Simulation summary

the Mo–N bond-breaking step in wet etching of surface-oxidized molybdenum nitride by aqueous HF with H3O⁺ (MoO2(OH)-NHMoO2OH cluster) (3 additional explicit water molecules, 1 M preassociated etchant, incoming ligand binds to the metal first) was studied in ωB97M-V/C-PCM//B3LYP-D4 (remark: this method missed its lab check; the metal has fewer neighbors than in many solids, so may react far more easily than its film; the metal may hold too few waters; ωB97M-V's barriers on metals are below measured ones; forms with a further bridge, which can be much lower, were left out), where its Δ‡G at 25 °C (greatest increase from the reactants or any preceding local minimum) equals 40.6 kJ/mol and its decadic logarithm of the Eyring–Polanyi rate per bond in s⁻¹ at 25 °C with the pre-formed etchant complex at 1 mol dm⁻³ equals 5.7.
Within DFT-HSE06, S_C-V_Si in 4H-SiC (4H polytype, charge +1, spin 3/2, on the hexagonal site of Si and the quasi-cubic site of C, about Cs symmetry, nucleus: Si with 4 C at 1.85 to 1.89 Å, 1.85 Å from the atom with the most spin, mean of 2 alike) (remark: a state with opposed spins is lower; the ground state is unsure; the isotropic part lacks core polarization) is found to have a ²⁹Si isotropic hyperfine coupling constant of 11.0 MHz and a b(²⁹Si) (A∥ = a + 2b) of 0.18 MHz.
Within rev-vdW-DF2, CH3C(CH)O(ads) → CH3C(C)O(ads) + H(ads) on the Pt(111) surface (remark: this method missed its lab check) is found to have a forward activation barrier from the adsorbed reactant of 0.76 eV.
Within DD-RSH-CAM, Ca on Zr's site in HfZrO4 (P-1) (an ordered alloy) is found to have an ε(2+/1+) − E_v of 0.97 eV, an E_c − ε(2+/1+) of 5.56 eV, an ε(1+/0) − E_v of 1.60 eV, an E_c − ε(1+/0) of 4.93 eV, an ε(0/2−) − E_v of 1.96 eV and an E_c − ε(0/2−) of 4.57 eV.
Within ωB97M-V/C-PCM//B3LYP-D4, the wet-etch step in which HF in water breaks the Si-Ge bond of the SiGe cluster model SiF3-Ge(GeH3)3 (3 additional explicit H₂O, etchant at 1 mol L⁻¹, associative reaction path) (remark: this method missed its lab check) is found to have a complexation free energy at 25 °C (reactant complex minus separated reactants) of 37.4 kJ/mol, a ΔG of the first intermediate (adduct) vs. separated reactants at 25 °C of 27.2 kJ/mol, a G(TS2) − G(separated reactants) for the Si–Ge bond-breaking step at 25 °C of 81.1 kJ/mol, a G(INT2) − G(separated reactants) at 25 °C (bond broken, new group on the center) of 66.0 kJ/mol, a third transition-state free energy at 25 °C for silicon–oxygen bond formation with hydrogen transfer, referenced to infinitely separated reactants of 71.3 kJ/mol and a ΔG(separated reactants → product complex) at 25 °C of -48.7 kJ/mol.
Within r2SCAN molecular dynamics, the recoil ejection of Hf from the surface of initially bare amorphous HfO2, then modified (O replaced by 2 Br: 0.8 per nm²) (kick along the outward normal to the Hf atom, which has 5 Hf-O and 1 Hf-Br bonds to the surface and lies 1.65 Å below the highest atom, 1.19 nm² cell at 0 K, one trajectory after a recoil of 19.2 eV, the departing fragment being the kicked atoms with any ligands that hung on them, less any that have broken away) (remark: a learned potential made the glass) is found to have a surface-normal kinetic energy of the escaping fragment at 13.1 fs of 16.98 eV, a surface-normal kinetic energy of the escaping fragment at 23.93 fs of 14.51 eV, a surface-normal kinetic energy of the escaping fragment at 38.11 fs of 11.89 eV, a surface-normal kinetic energy of the escaping fragment at 50.96 fs of 10.32 eV, a surface-normal kinetic energy of the escaping fragment at 67.31 fs of 8.98 eV and a surface-normal kinetic energy of the escaping fragment at 85.09 fs of 5.24 eV.
The band of the bend of CH bonded to two C, Ir and Pt (mixed with the C-C stretch of CH bonded to two C and Pt; C-C stretch of CH2 bonded to C and Ir; the 3rd highest in wavenumber of 5 such; one mode per cell) at the reacting site after the step Pt(MeCp)Me3 → C9H15Pt* + H* (Pt(MeCp)Me3 dissociates at a C-H bond of the ring's methyl) on bare Ir(111) (1.0 nm² cell) was studied in DFT-PBEsol (remark: such values missed their lab check in r2SCAN+rVV10; the product may have lower forms), where its harmonic wavenumber equals 1170 1/cm.
A freestanding 1.03 nm (0001) film of Pd2Al3 (P-3m1) (10 atomic layers, Al termination top and bottom, bulk-truncated d_12(Al–Pd) = 1.02 Å) was studied in RPBE on rescaled r2SCAN geometries, where its DOS at E_F equals 0.204 states/(eV atom).
An O atom (bonded to 3 In; to 4 In without the defect; 2.92 Å from the defect) at an O vacancy (charge +2; the missing O was bonded to 2 In and 1 Ga; nearest metals In at 1.4 Å, In at 2.5 Å, Zn at 2.9 Å, Ga at 3.0 Å and Zn at 3.3 Å) in amorphous In-Ga-Zn-O (In:Ga:Zn = 5:1:3) was studied in DFT-r2SCAN (remark: not checked against measurements; a learned potential made the glass; includes a lasting rearrangement of the glass; without the cell's charged background, about 0.2 eV higher per unit of positive charge; with the core hole its sign may differ), where its initial-state contribution to the O 1s binding energy shift from the average over O atoms in the defect-free film equals -0.69 eV and its initial-state chemical shift of the O 1s XPS binding energy from the same atom's defect-free value equals -0.20 eV.
Within DD-RSH-CAM, Al on Sc's site in cubic Sc2O3 (Ia-3) (on the 8a site with 6 O neighbours at a mean 2.12 Å) is found to have a Δr(Al) from the lattice site, q = +2 of 0.20 Å.
The band of the Ga-O stretch of OH bonded to Ga (2 modes per cell) at the reacting site after the step O-HfCl3* + H2O → O-HfCl2(OH)* + HCl (earlier: HfCl4 binds at O-H and loses Cl as HCl) on amorphous InGaZnO4 with 6.9 OH per nm² (1.2 nm² cell) was studied in rev-vdW-DF2 (remark: such values missed their lab check in r2SCAN+rVV10; one small patch, and a learned potential made the glass; other bonds also changed, which the equation doesn't show; the product may have lower forms), where its intensity-weighted average harmonic wavenumber equals 613 1/cm.
A Nb_Mg center in MgZn3Se4 (P-43m) (ordered phase of the alloy) was studied in r2SCAN with HSE06 band edges (remark: less sure for a partly filled d or f shell; the host's gap may be too narrow), where its ε(2+/1+) − E_v equals 0.72 eV, its E_c − ε(2+/1+) equals 1.91 eV, its ε(1+/0) − E_v equals 2.46 eV and its E_c − ε(1+/0) equals 0.17 eV.
Within ωB97M-V/SMD//B3LYP-D4, the wet-etch step in which HF in water breaks the Al-N bond of the AlN cluster model AlCl2(H2O)-NH2 (microsolvated by 3 extra waters, 1 mol/L etchant, metal binds the entering ligand first) (remark: this method missed its lab check; the change with temperature is unreliable; the metal has fewer neighbors than in many solids, so may react far more easily than its film; the metal may hold too few waters; ωB97M-V's barriers on metals are below measured ones) is found to have a Δ‡G at 80 °C (greatest increase from the reactants or any preceding local minimum) of 57.5 kJ/mol and a log₁₀(k_TST/s⁻¹) per bond (80 °C, [etchant] = 1 M) of 4.4.
The ligand transfer F* + TiBr4 → Br* + TiFBr3, which hands Br to a top Ga atom (originally bonded to 3 F and 2 O) on fluorinated β-Ga2O3(010), θ(F) = 11.6 nm⁻² (cell area 1.37 nm²) was studied in r2SCAN+rVV10 (remark: the surface is metastable, as it has a lower form), where its q_TS(Ga) of the reacting atom (Bader) equals 1.92 e, its q_TS(F) of the reacting atom (Bader) equals -0.77 e, its q_TS(Ti) of the reacting atom (Bader) equals 1.97 e and its q_TS(Br) of the reacting atom (Bader) equals -0.45 e.
the reaction Ru(CH2CHCHCH2)(PhEt)* → Ru(CH2CHCHCH2)* + PhEt* on Ru(0001) precovered with 0.6 PhEt per nm² (1.59 nm² cell, PhEt: ethylbenzene) was studied in RPBE//rev-vdW-DF2 (remark: a bond is so stretched that an adsorbate may be little more than its pieces; the top lies below the separated reactants or products), where its forward activation barrier from the adsorbed reactant equals -0.02 eV.
Within r2SCAN+rVV10, the band of the bend of OH bonded to Al and Si (one mode per cell) at the reacting site before the step Al-O-H* + Hf(NMe2)4 → Al-O-Hf(NMe2)3* + HNMe2 (earlier: AlMe3 monomer binds at O-H and loses Me as CH4, then H2O replaces the grafted group's Me with OH, releasing CH4 (twice)) on α-cristobalite SiO2(101) with 4.9 single silanols per nm² (1.6 nm² cell) is found to have a contribution of the assigned motion to the band of 67 %.
The ligand transfer F* + Zn(acac)2 → acac* + ZnF(acac), which hands acac to a top Zn atom (originally bonded to 4 F and 1 O) on (10-10) surface of fluorinated wurtzite-type ZnO, 11.9 F atoms/nm² (cell area 1.34 nm²) was studied in rev-vdW-DF2//r2SCAN+rVV10 (remark: not checked against measurements; the surface is metastable, as it has a lower form), where its most strongly bound state energy found, relative to the isolated reactants equals -1.46 eV and its ΔE_rxn from the most strongly bound state found to the separated products equals 1.65 eV.
Within r2SCAN+rVV10//rev-vdW-DF2, the reaction Ti(N(CH3)2)4* → Ti(N(CH3)2)3* + N(CH3)2* on Si-terminated C54-TiSi2(111) precovered with 3.9 N(CH3)2 per nm² (A = 1.82 nm²) (remark: the same calculation in rev-vdW-DF2 missed its lab check on clean surfaces' barriers; the search may have missed a lower arrangement of the layer) is found to have a forward activation barrier from the adsorbed reactant of 2.34 eV and a transition-state energy referenced to the vapor-phase reactant of 1.71 eV.
gaseous PdOCl (name: chlorooxopalladium) was studied in binary-encounter-Bethe (BEB) theory on G0W0 levels//ωB97X-D3(BJ) (remark: not checked against measurements), where its Maxwell-averaged electron ionisation rate coefficient ⟨σv⟩ at T_e = 2 eV equals 2.1e-16 m³/s, its Maxwell-averaged electron ionisation rate coefficient ⟨σv⟩ at T_e = 3 eV equals 1.9e-15 m³/s, its Maxwell-averaged electron ionisation rate coefficient ⟨σv⟩ at T_e = 5 eV equals 1.3e-14 m³/s and its Maxwell-averaged electron ionisation rate coefficient ⟨σv⟩ at T_e = 10 eV equals 7e-14 m³/s.
Within RPBE//rev-vdW-DF2, AlCl2 on the (101) face of Al/Cu-terminated θ-CuAl2 (remark: the same calculation in rev-vdW-DF2 missed its lab check) is found to have a formation energy referenced to solid Al and gas-phase HCl and H2 of -2.43 eV.
As_Al substitutional defect in the Al core of a 60° full dislocation in AlAs (F-43m) (Burgers vector 1/2⟨110⟩, line along ⟨110⟩, glide plane (111), core structure: glide set, with a 5/7 ring and a single period, one defect per 16.1 Å of line) was studied in DFT-r2SCAN (remark: this method missed its lab check in Si), where its defect–dislocation interaction energy at E_F = E_g/2 above the VBM, attraction counted as positive, charge 0 at the core and +1 in bulk equals 3.04 eV and its defect–dislocation binding energy for q = 0, positive for attraction equals 3.00 eV.
the reaction NH3* → NH2* + H* on Mo(321) precovered with 2.4 (Cp) per nm² (1.67 nm² cell) was studied in rev-vdW-DF2 (remark: not checked against measurements; the layer rearranges into a lower form than its reference; the layer has a lower arrangement that the search missed), where its Δ_rE for separately adsorbed species equals -1.41 eV.
Ga on Mg's site next to N on O's site in MgO (Fm-3m) (in its lowest form at each charge) was studied in DFT-HSE06 (remark: the pair may not be bound; the supercell may bias an open shell's anisotropy; not checked against measurements), where its change in defect formation energy at -1.5% volumetric strain under hydrostatic deformation, charge state +2, Fermi level at the VBM equals 85 meV, its change in defect formation energy at +1.5% volumetric strain under hydrostatic deformation, charge state +2, Fermi level at the VBM equals -83 meV, its change in defect formation energy at -2% biaxial strain in the (001) plane, most favorable orientation, charge state +2, Fermi level at the VBM equals 239 meV, its change in defect formation energy at +2% biaxial strain in the (001) plane, most favorable orientation, charge state +2, Fermi level at the VBM equals -145 meV, its strain-induced shift in formation energy for the lowest-energy defect orientation, uniaxial stress along [110], -1% strain, q = +2, E_F = E_VBM equals 84 meV and its strain-induced shift in formation energy for the lowest-energy defect orientation, uniaxial stress along [110], +1% strain, q = +2, E_F = E_VBM equals 43 meV.
A Mo_i center in rock-salt PbS was studied in DD-RSH-CAM (remark: a lower state may be missing; a charge may not be stable; a further charge may be stable; this method missed its lab check), where its highest stable charge state equals 4 e.
Within optB88-vdW//rev-vdW-DF2, cleavage of AlCl3* into AlCl2* and Cl* on RhAl(110) with Al/Rh termination and 5.9 preadsorbed Cl per nm² (A = 1.01 nm²) (remark: the same calculation in rev-vdW-DF2 missed its lab check on clean surfaces' barriers; an adsorbed state may be short-lived; the saddle has no imaginary mode on a rigid slab; the layer rearranges into a higher form than its reference, and a lower one may exist) is found to have a forward activation barrier from the adsorbed reactant of 0.50 eV.
Within LAK on r2SCAN geometries, an O atom (bonded to 1 Ga and 2 Zn; 3.86 Å from the defect) at interstitial H (charge +1; as a hydroxyl; nearest metals Zn at 2.3 Å, Zn at 2.3 Å, Ga at 2.4 Å, Zn at 2.5 Å and Ga at 3.0 Å) in amorphous Ga-Zn oxide (Ga:Zn = 1:1) (remark: such values missed their lab check; a learned potential made the glass) is found to have an electric quadrupole coupling constant C_Q of the O-17 nucleus of 3.64 MHz.
Within LC-ωPBE-D3(BJ)/SMD//B3LYP-D4, the oxidative reaction between the HO2⁻ ion and the Si–H bond of SiH(SiH3)2–H (a molecular model of silicon) in aqueous medium (2 additional explicit water molecules, 1 M etchant, stepwise oxidation) (remark: this method missed its lab check; the change with temperature is unreliable) is found to have a log₁₀(k_TST/s⁻¹) per bond (80 °C, [etchant] = 1 M) of -5.2.
Within LAK on r2SCAN geometries, a Ga atom (bonded to 4 O; 3.84 Å from the defect) at an O vacancy holding one H (charge +1; as H on metal; the missing O was bonded to 1 In and 2 Ga; nearest metals Ga at 1.8 Å, Ga at 1.9 Å, In at 2.1 Å, Ga at 3.0 Å and Ga at 3.3 Å) in amorphous ternary oxide containing indium and gallium in a mole ratio of 1 to 2 (remark: such values missed their lab check; a learned potential made the glass) is found to have a ⁷¹Ga QCC (C_Q) of -17.3 MHz.
the aqueous-phase Si-H cleavage reaction between HF and the SiH(SiH3)2-H cluster representing silicon (no explicit water beyond the model, etchant concentration 1 mol·L⁻¹, direct mechanism, no adduct formed) was studied in DLPNO-CCSD(T)/CBS//B3LYP-D4 plus ωB97M-V/SMD solvation (remark: this method missed its lab check), where its Δ‡G at 25 °C (greatest increase from the reactants or any preceding local minimum) equals 183.0 kJ/mol and its log₁₀(k_TST/s⁻¹) per bond (25 °C, [etchant] = 1 M) equals -19.3.
A free-standing [110] nanowire (d = 0.77 nm) of Ru2Al3 (I4/mmm) (15 atoms per unit cell, composition Al9Ru6, T = 300 K, transport along the wire axis) was studied in RPBE on rescaled r2SCAN geometries (remark: not checked against measurements), where its conductance in the ballistic limit (Fermi energy shifted by -0.2 eV) equals 5.05 G₀, its conductance in the ballistic limit (Fermi energy shifted by -0.1 eV) equals 4.98 G₀, its conductance in the ballistic limit (Fermi energy shifted by +0.1 eV) equals 5.82 G₀ and its conductance in the ballistic limit (Fermi energy shifted by +0.2 eV) equals 5.62 G₀.
PdSi (Pnma) (MnP-type phase, lattice parameters b < a < c, shear deformation in the (010)[100] system with relaxation of the other stresses) was studied in DFT-r2SCAN, where its strain energy at 21% shear strain equals 118.6 meV atom⁻¹, its strain energy at 24.5% shear strain equals 146.1 meV atom⁻¹ and its strain energy at 28% shear strain equals 173.3 meV atom⁻¹.
Hf_La-Y_La in hexagonal La2O3 (P-3m1) (charge 0, spin 1/2, about C1 symmetry, nucleus: La with 7 O at 2.34 to 2.75 Å, 3.85 Å from the atom with the most spin) was studied in r2SCAN on HSE06 geometries, where its atomic spin population (Voronoi partitioning) equals 0.007 electrons.